First-principles data

We ran DFT (r2SCAN) on an In atom (with a share of the trapped electrons; neighbours O at 2.18, 2.20, 2.22 and 2.25 Å; nearest metal In at 2.80 Å; 2.76 Å from the defect) at interstitial H (charge -1; as a hydroxyl; nearest metals Ga at 2.4 Å, In at 2.6 Å, In at 2.8 Å, Ga at 2.8 Å and In at 2.8 Å) in low-density a-InGaZnO4 (ρ = 5.53 g/cm³) (remark: such values missed their lab check, which had only other elements; a learned potential made the glass; the structure isn't a minimum in HSE06; metals trap two of the electrons, and in HSE06 such forms are almost never as stable as charge +1; includes a lasting rearrangement of the glass) and found that its QCC C_Q for In-115 is -183 MHz and its asymmetry parameter of the nuclear quadrupole interaction is 0.51. When gaseous CuF(dmap)⁺ (triplet, cation of: (1-dimethylamino-2-propoxo)fluorocopper) is calculated with B2GP-PLYP-D3(BJ)//ωB97X-D3(BJ) (remark: the singlet is spin-contaminated, so the true gap is probably about twice this; a ground state's spin is unsure; the ion is at best metastable), the singlet–triplet electronic energy gap (E_S − E_T) is 0.05 eV. When the reaction Si-CH3 + HF → Si-F + CH4 of one molecule with one Si-CH3 bond in amorphous hydrogenated silicon carbide (a-SiC:H) containing 42 at.% hydrogen (Si40C44H60 model) (at one 1.88 Å bond picked for a low transition state, with the attacked Si bonded to 2 C and 2 Si, and the leaving C to 3 H and 1 Si at angles of 108°, 109° and 114° to the bond) is calculated with PBE0-D3(BJ) on r2SCAN+rVV10 geometries (remark: the same calculation in r2SCAN+rVV10 missed its lab check on reaction energies; the glass is a bond-switching model), the final-state energy relative to the free reactant molecule and pristine glass (by-product in the gas phase, negative if exoergic) is -1.46 eV. We ran LAK on r2SCAN geometries on SnO2 (P42/mnm) doped on the O site at an atomic ratio H/(H + O) = 1.04% (5.7×10²⁰ cm⁻³) (periodic neutral impurities, r2SCAN lattice of the undoped host, spin-orbit coupling neglected) (remark: the same calculation in HSE06 missed its lab check) and found that its rigid-band optical mass m*_opt along c of the undoped crystal at matched electron density is 0.309 m_e and its optical effective mass perpendicular to the c axis (undoped host, rigid bands, same electron concentration) is 0.376 m_e. We ran optB88-vdW//rev-vdW-DF2 on the splitting of CHOH* into CH* and OH* on the RuAl(100) surface with aluminum as the outermost layer (remark: the same calculation in rev-vdW-DF2 missed its lab check) and found that its forward barrier E_a,fwd, referenced to the adsorbed reactant is 0.02 eV. We ran hybrid DFT (HSE06) on S on O's site in ZrO2 [P42/nmc] (with the pure elements as reservoirs) (remark: not checked against measurements) and found that its defect formation energy at mid-gap is 5.17 eV, its stable charge state q at midgap E_F is 0.00 e, its formation energy in the +2 charge state with the Fermi level at the valence band maximum is -0.10 eV and its formation energy in the 0 charge state with the Fermi level at the valence band maximum is 5.17 eV. We ran r2SCAN+SOC + Boltzmann transport with a constant mean free path on RbAg5Se3 [P4/nbm] (r2SCAN lattice parameters and atomic positions) (remark: not checked against measurements; its Fermi surface is small, so slight doping could change this greatly) and found that its [ρ(B) − ρ(0)]/ρ(0) (orbital, B ⊥ J, mean of three axes, Bλ = 100 T nm) is 3.0 %, its [ρ(B) − ρ(0)]/ρ(0) (orbital, B ⊥ J, mean of three axes, Bλ = 1000 T nm) is 120 %, its relative resistivity change from orbital motion in a longitudinal magnetic field, averaged over three axes at Bℓ = 100 T nm is 0.78 % and its relative resistivity change from orbital motion in a longitudinal magnetic field, averaged over three axes at Bℓ = 1000 T nm is 12 %. We ran DFT (r2SCAN) on the nitrogen interstitial in rhombohedral LaAlO3 (at the global minimum of its migration energy profile) (remark: rough, as the host's stress is far from linear; a rival form or path lies close; not checked against measurements) and found that its relaxation volume of the defect with charge -1, electron chemical potential at the VBM is 15.7 Å^3 and its relaxation volume for q = -1, E_F at the CBM is 16.6 Å^3. When the reaction [C2H5S]* + MoCl5 → Cl* + [C2H5S]MoCl4 at a full inhibitor layer of ethanethiol (bound by EtSH → C2H5S* + ½ H2; 6.1 per nm²) on clean (110) surface of tungsten (1.48 nm² surface unit cell, gas-phase pressure of 10 Pa) is calculated with transition-state theory on r2SCAN+rVV10 (remark: not checked against measurements; each molecule is taken to wait as the bound ion; with estimated vibrations), the decadic logarithm of the reverse reaction rate constant, k in s⁻¹, at 400 °C is 11.2, the activation energy from the local Arrhenius slope for gaseous product desorption at 400 °C is 1.40 eV, the log10 of the pre-exponential factor for product desorption in s⁻¹ at 400 °C is 20.3, the log10(k_des/s⁻¹) of the gaseous product at 400 °C is 9.8 and the log10 of the reaction probability per surface collision at 400 °C is -6.5. When Pca2₁ ZrO2 with 3.12% La on cation sites and 1.56% F on anion sites (zero stress, one Zr31LaO63F SQS supercell, coherent switching path through the t-phase) is calculated with DFT (r2SCAN) (remark: not checked against measurements), the ferroelectric switching barrier is 38.1 meV per formula unit, the ΔE(reversed − initial), same dopant site occupancy is 1.5 meV per formula unit and the P_s = ΔP/2 along the c axis is 49.0 μC/cm2. We ran r2SCAN ΔSCF on r2SCAN+rVV10 geometries on a Cl atom (in Cl3Hf; bonded to Hf; one of 3 alike) of the adsorbed product of the step Si-H* + HfCl4 → Si-HfCl3* + HCl on Si(110), with one H on each top Si atom (coverage 0.80 per nm²) (remark: its lab check passed, but had no case like this; the product may have lower forms) and found that its Cl 2p3/2 BE (vs. E_vac of the adsorbate-free surface, one-point calibration to experiment) is 204.39 eV. We ran r2SCAN+rVV10 on a freestanding (100)-oriented antipolar Pbca HfO2 thin film with a thickness of 6 cation layers (10.0 × 5.2 × 5.0 Å cell setting, surface peroxide formed by adding 2 O per face per 26 Å² cell) (remark: not checked against measurements) and found that its interlayer separation Δz between cation planes 1 and 2 (plane 1 on the higher-vacuum-level side) is 2.341 Å, its interlayer separation Δz between cation planes 2 and 3 (plane 1 on the higher-vacuum-level side) is 2.688 Å, its interlayer separation Δz between cation planes 3 and 4 (plane 1 on the higher-vacuum-level side) is 2.310 Å, its interlayer separation Δz between cation planes 4 and 5 (plane 1 on the higher-vacuum-level side) is 2.680 Å and its interlayer separation Δz between cation planes 5 and 6 (plane 1 on the higher-vacuum-level side) is 2.420 Å.